First-principles data

transition-state theory with Eckart tunneling on ωB97M-V//ωB97X-D3(BJ) gives the gas-phase protolysis W(CH3)5(NH2) + NH3 → W(CH3)4(NH2)2 + CH4 (remark: this method missed its lab check on rates) a log10 of the high-pressure-limit rate constant (cm³ molecule⁻¹ s⁻¹) at 100 °C of -22.9, a log10 of the high-pressure-limit rate constant (cm³ molecule⁻¹ s⁻¹) at 200 °C of -21.4, a log10 of the high-pressure-limit rate constant (cm³ molecule⁻¹ s⁻¹) at 300 °C of -20.3 and a log10 of the high-pressure-limit rate constant (cm³ molecule⁻¹ s⁻¹) at 400 °C of -19.4.
transition-state theory with Eckart tunneling on r2SCAN-D4//ωB97X-D3(BJ) predicts that the vapor-phase conversion of RhCl3 into RhHCl3F via HF oxidative addition (remark: the same calculation in ωB97M-V missed its lab check on rates; a ground state's spin is unsure; part of the path wasn't followed, so the barrier may be higher; needs a change of spin, so may be far slower; may be far slower at low pressure; a path in another spin may be far faster) has a log10(k∞/cm³ molecule⁻¹ s⁻¹) at 100 °C on the triplet surface of -25.0, a log10(k∞/cm³ molecule⁻¹ s⁻¹) at 200 °C on the triplet surface of -22.2, a log10(k∞/cm³ molecule⁻¹ s⁻¹) at 300 °C on the triplet surface of -20.4 and a log10(k∞/cm³ molecule⁻¹ s⁻¹) at 400 °C on the triplet surface of -19.1.
transition-state theory with Eckart tunneling on PW6B95-D3(BJ)//ωB97X-D3(BJ) predicts that the gas-phase ligand exchange TiH3F + SiH4 → TiH4 + SiH3F (remark: not checked against measurements) has a log10 of the high-pressure-limit rate constant (cm³ molecule⁻¹ s⁻¹) at 100 °C of -26.5, a log10 of the high-pressure-limit rate constant (cm³ molecule⁻¹ s⁻¹) at 200 °C of -23.0, a log10 of the high-pressure-limit rate constant (cm³ molecule⁻¹ s⁻¹) at 300 °C of -20.9 and a log10 of the high-pressure-limit rate constant (cm³ molecule⁻¹ s⁻¹) at 400 °C of -19.5.
transition-state theory with Eckart tunneling on PBE0-D3(BJ)//ωB97X-D3(BJ) predicts that the gas-phase protolysis Rh(EtCp)(cod) + CH3OH → Rh(CH3O)(cod) + EtCpH (EtCpH: 1-ethylcyclopentadiene, cod: 1,5-cyclooctadiene) (remark: the same calculation in ωB97M-V missed its lab check on rates) has a log10 of the high-pressure-limit rate constant (cm³ molecule⁻¹ s⁻¹) at 100 °C of -30.7, a log10 of the high-pressure-limit rate constant (cm³ molecule⁻¹ s⁻¹) at 200 °C of -26.5, a log10 of the high-pressure-limit rate constant (cm³ molecule⁻¹ s⁻¹) at 300 °C of -24.4 and a log10 of the high-pressure-limit rate constant (cm³ molecule⁻¹ s⁻¹) at 400 °C of -22.9.
transition-state theory with Eckart tunneling on r2SCAN-D4//ωB97X-D3(BJ) gives the gas-phase ligand exchange Al(CH3CH(CH3)O)(CH3)2 + SiCl(CH3)3 → Al(CH3CH(CH3)O)(CH3)Cl + Si(CH3)4 (remark: not checked against measurements) a log10 of the high-pressure-limit rate constant (cm³ molecule⁻¹ s⁻¹) at 100 °C of -28.3, a log10 of the high-pressure-limit rate constant (cm³ molecule⁻¹ s⁻¹) at 200 °C of -25.8, a log10 of the high-pressure-limit rate constant (cm³ molecule⁻¹ s⁻¹) at 300 °C of -24.1 and a log10 of the high-pressure-limit rate constant (cm³ molecule⁻¹ s⁻¹) at 400 °C of -23.0.
transition-state theory with Eckart tunneling on PW6B95-D3(BJ)//ωB97X-D3(BJ) predicts that the gas-phase insertion AlF3 + GeH2 → Al(GeH2F)F2 (remark: the same calculation in ωB97M-V missed its lab check on rates; overstated, as the saddle lies below the reactants; may be far slower at low pressure) has a log10 of the high-pressure-limit rate constant (cm³ molecule⁻¹ s⁻¹) at 100 °C of -9.5, a log10 of the high-pressure-limit rate constant (cm³ molecule⁻¹ s⁻¹) at 200 °C of -9.4, a log10 of the high-pressure-limit rate constant (cm³ molecule⁻¹ s⁻¹) at 300 °C of -9.6 and a log10 of the high-pressure-limit rate constant (cm³ molecule⁻¹ s⁻¹) at 400 °C of -9.9.
transition-state theory with Eckart tunneling on PBE0-D3(BJ)//ωB97X-D3(BJ) gives the gas-phase abstraction Ga(C2H5)3 + O → Ga(CH3CH)(C2H5)2 + OH (remark: in ωB97M-V at 300 °C it's limited by collisions, so only an upper bound; overstated, as the saddle lies below the reactants; the pair may be trapped as a complex) a log10 of the high-pressure-limit rate constant (cm³ molecule⁻¹ s⁻¹) at 100 °C of -9.2, a log10 of the high-pressure-limit rate constant (cm³ molecule⁻¹ s⁻¹) at 200 °C of -9.2, a log10 of the high-pressure-limit rate constant (cm³ molecule⁻¹ s⁻¹) at 300 °C of -9.1 and a log10 of the high-pressure-limit rate constant (cm³ molecule⁻¹ s⁻¹) at 400 °C of -9.1.
transition-state theory with Eckart tunneling on CCSD(T)//ωB97X-D3(BJ) gives the gas-phase abstraction pathway from TaF5 + GeH3 to TaF4 + GeH3F (remark: not checked against measurements; strong spin-orbit coupling is left out; its basis overbinds saddles with such heavy atoms, so the barrier is probably too low) a log10 of the high-pressure-limit rate constant (cm³ molecule⁻¹ s⁻¹) at 100 °C of -20.6, a log10 of the high-pressure-limit rate constant (cm³ molecule⁻¹ s⁻¹) at 200 °C of -19.1, a log10 of the high-pressure-limit rate constant (cm³ molecule⁻¹ s⁻¹) at 300 °C of -18.0 and a log10 of the high-pressure-limit rate constant (cm³ molecule⁻¹ s⁻¹) at 400 °C of -17.3.
transition-state theory with Eckart tunneling on PW6B95-D3(BJ)//ωB97X-D3(BJ) gives the gas-phase ligand exchange Ir(acac)(cod) + TiCl4 → Ir(cod)Cl + Ti(acac)Cl3 (acac: acetylacetonate, cod: 1,5-cyclooctadiene) (remark: not checked against measurements; overstated, as the saddle lies below the reactants) a log10 of the high-pressure-limit rate constant (cm³ molecule⁻¹ s⁻¹) at 100 °C of -14.4, a log10 of the high-pressure-limit rate constant (cm³ molecule⁻¹ s⁻¹) at 200 °C of -14.7, a log10 of the high-pressure-limit rate constant (cm³ molecule⁻¹ s⁻¹) at 300 °C of -14.9 and a log10 of the high-pressure-limit rate constant (cm³ molecule⁻¹ s⁻¹) at 400 °C of -15.1.
transition-state theory with Eckart tunneling on PW6B95-D3(BJ)//ωB97X-D3(BJ) predicts that the gas-phase abstraction Cu(hfac)(vtms) + CH3 → Cu(Si(CH2)(CH3)2(CHCH2))(hfac) + CH4 (hfac: hexafluoroacetylacetonate, vtms: vinyltrimethylsilane, SiC5H12) (remark: not checked against measurements) has a log10 of the high-pressure-limit rate constant (cm³ molecule⁻¹ s⁻¹) at 100 °C of -17.8, a log10 of the high-pressure-limit rate constant (cm³ molecule⁻¹ s⁻¹) at 200 °C of -17.1, a log10 of the high-pressure-limit rate constant (cm³ molecule⁻¹ s⁻¹) at 300 °C of -16.6 and a log10 of the high-pressure-limit rate constant (cm³ molecule⁻¹ s⁻¹) at 400 °C of -16.1.
transition-state theory with Eckart tunneling on PW6B95-D3(BJ)//ωB97X-D3(BJ) gives the gas-phase protolysis ZrF4 + HBr → ZrBrF3 + HF (remark: the same calculation in ωB97M-V missed its lab check on rates) a log10 of the high-pressure-limit rate constant (cm³ molecule⁻¹ s⁻¹) at 100 °C of -15.9, a log10 of the high-pressure-limit rate constant (cm³ molecule⁻¹ s⁻¹) at 200 °C of -15.2, a log10 of the high-pressure-limit rate constant (cm³ molecule⁻¹ s⁻¹) at 300 °C of -14.7 and a log10 of the high-pressure-limit rate constant (cm³ molecule⁻¹ s⁻¹) at 400 °C of -14.4.
transition-state theory with Eckart tunneling on ωB97M-V//ωB97X-D3(BJ) predicts that the gas-phase protolysis Sn(CH3)3Cl + HCl → Sn(CH3)2Cl2 + CH4 (remark: this method missed its lab check on rates) has a log10 of the high-pressure-limit rate constant (cm³ molecule⁻¹ s⁻¹) at 100 °C of -25.1, a log10 of the high-pressure-limit rate constant (cm³ molecule⁻¹ s⁻¹) at 200 °C of -22.7, a log10 of the high-pressure-limit rate constant (cm³ molecule⁻¹ s⁻¹) at 300 °C of -21.0 and a log10 of the high-pressure-limit rate constant (cm³ molecule⁻¹ s⁻¹) at 400 °C of -19.8.
transition-state theory with Eckart tunneling on r2SCAN-D4//ωB97X-D3(BJ) predicts that the gas-phase silylation Co(acac)2 + Si2H6 → Co(SiH3)(acac) + SiH3OC(CH3)(CHC(CH3)(O)) (acac: acetylacetonate) (remark: not checked against measurements) has a log10 of the high-pressure-limit rate constant (cm³ molecule⁻¹ s⁻¹) at 100 °C of -29.2, a log10 of the high-pressure-limit rate constant (cm³ molecule⁻¹ s⁻¹) at 200 °C of -26.1, a log10 of the high-pressure-limit rate constant (cm³ molecule⁻¹ s⁻¹) at 300 °C of -24.1 and a log10 of the high-pressure-limit rate constant (cm³ molecule⁻¹ s⁻¹) at 400 °C of -22.7.
transition-state theory with Eckart tunneling on PW6B95-D3(BJ)//ωB97X-D3(BJ) predicts that the gas-phase protolysis SiF4 + CH3CH2OH → SiF3OCH2CH3 + HF (remark: the same calculation in ωB97M-V missed its lab check on rates) has a log10 of the high-pressure-limit rate constant (cm³ molecule⁻¹ s⁻¹) at 100 °C of -24.3, a log10 of the high-pressure-limit rate constant (cm³ molecule⁻¹ s⁻¹) at 200 °C of -22.2, a log10 of the high-pressure-limit rate constant (cm³ molecule⁻¹ s⁻¹) at 300 °C of -20.8 and a log10 of the high-pressure-limit rate constant (cm³ molecule⁻¹ s⁻¹) at 400 °C of -19.8.
transition-state theory with Eckart tunneling on ωB97M-V//ωB97X-D3(BJ) gives gas-phase ligand exchange between CoCl2 and Si2H6 to form CoHCl and SiH3SiH2Cl (remark: not checked against measurements) a log10 of the high-pressure-limit rate constant (cm³ molecule⁻¹ s⁻¹) at 100 °C of -22.0, a log10 of the high-pressure-limit rate constant (cm³ molecule⁻¹ s⁻¹) at 200 °C of -20.2, a log10 of the high-pressure-limit rate constant (cm³ molecule⁻¹ s⁻¹) at 300 °C of -19.0 and a log10 of the high-pressure-limit rate constant (cm³ molecule⁻¹ s⁻¹) at 400 °C of -18.1.
transition-state theory with Eckart tunneling on r2SCAN-D4//ωB97X-D3(BJ) predicts that the gas-phase protolysis Ru(EtCp)(dmpd) + HI → Ru(dmpd)I + EtCpH (EtCpH: 1-ethylcyclopentadiene, dmpd: 2,4-dimethylpentadienyl) (remark: the same calculation in ωB97M-V missed its lab check on rates; a structure keeps a stray imaginary mode; a lower saddle may exist) has a log10 of the high-pressure-limit rate constant (cm³ molecule⁻¹ s⁻¹) at 100 °C of -32.2, a log10 of the high-pressure-limit rate constant (cm³ molecule⁻¹ s⁻¹) at 200 °C of -28.2, a log10 of the high-pressure-limit rate constant (cm³ molecule⁻¹ s⁻¹) at 300 °C of -25.6 and a log10 of the high-pressure-limit rate constant (cm³ molecule⁻¹ s⁻¹) at 400 °C of -23.7.